## low-density amorphous InGaZnO₄ (4.75 g/cm³), In atom (neighbours O at 2.06, 2.09, 2.18, 2.20 and 2.23 Å; nearest metal Zn at 2.95 Å; 6.76 Å from the defect) at an O vacancy holding one H (charge 0; as H on metal; the missing O was bonded to 1 In, 1 Ga and 1 Zn; nearest metals In at 1.7 Å, Zn at 2.2 Å, Zn at 3.2 Å, In at 3.4 Å and Ga at 3.4 Å)
r2SCAN results
remark: a learned potential made the glass; this form is never the stable one in HSE06
s contribution to the local spin moment in the PAW sphere: 0.001 electrons
p-orbital spin population in the atom's PAW sphere: 0.000 electrons
local d spin magnetization in the PAW sphere: 0.000 electrons